First-principles data

r2SCAN+rVV10 predicts that La6GeTe5 (space group C2/m) has a volume per atom of 33 Å3/atom.